Simulation summary

[HSE06 ΔSCF on r2SCAN+rVV10 geometries] hydroxylated monoclinic ZrO2(-111), with 4.5 bridging OH per nm², surface Zr atom (bonded to 6 O; 1.8 Å below the adsorbate-free surface's top heavy atom) beside reacted Hf(NEt2)4 (turned into C16H41HfN4 (with H from the slab, on O)), coverage 0.56 per nm² (remark: its lab check passed, but had no case like this; its calibration, in a metal, may not carry over; other products may be lower; less sure for a transition metal in a compound): BE(Zr 3d5/2) relative to E_vac of the surface prior to adsorption (single-line experimental calibration) = 186.22 eV